silicon chloride trifluoride (SiClF3) (space group No. 36), at 3 GPa by r2SCAN+D3(BJ) (remark: doubtful) -> directional harmonic mean hole mass ⟨1/mh*⟩⁻¹ 2.962 mₑ
ferberite (ferrous tungstate) (space group No. 13), +0.75% biaxial strain in the (001) plane by r2SCAN -> R(589 nm) 14.71 %, n(589 nm) 2.230, optical constant k at λ = 589 nm 0.161, n(193 nm) 1.775, optical constant k at λ = 193 nm 1.155 [expt.: unstrained FeWO4 (ferberite, P2/c): refractive index = 2.4 (at 671 nm)]
Zr3PdNi3Bi4 (space group No. 6) by r2SCAN -> calculated bandgap energy 0.0 eV
BaCaPb4 (space group Pnma), +4.5% biaxial strain in the (010) plane, other dimensions held by PBEsol -> density of states within about 0.4 eV of the Fermi energy 0.563 states/eV per atom, elastic strain energy 28.76 meV per atom, average in-plane normal stress (+ tensile, − compressive) 2.704 GPa
InGa4AlN6 (space group P3), -1% uniaxial strain along [0001] by LDA -> elastic strain energy 1.181 meV per atom, uniaxial stress σ (positive in tension) -3.124 GPa
C4H8N10S8 (space group No. 2) by HSE06+D3(BJ) -> lowest Γ-point phonon frequency excluding acoustic modes (imaginary reported as negative) 42.07 cm⁻¹
Na2GeSSe2 (space group No. 36), on the lattice of Ag2GeSSe2 by r2SCAN -> median photon energy of the optical transitions 6.383 eV
1T-niobium(IV) sulfide by PBEsol+DMFT -> largest long-lived d-shell local moment in the paramagnetic state 0.156 Bohr magnetons, largest equal-time local magnetic moment of any d shell 1.675 Bohr magnetons, mass enhancement factor 1.114